DFT results

Task: estimate the dielectric-dependent PBE0 result for a-Sr₀.₈Al₀.₂O₁.₁ on top of 4H-SiC (remark: a learned potential made the glass).
Answer: computed insulator gap 4.972 eV

Task: estimate the dielectric-dependent PBE0 result for a-Ca₀.₆La₀.₄O₁.₂ on top of Si (remark: a learned potential made the glass; this method failed its lab check).
Answer: computed insulator gap 4.683 eV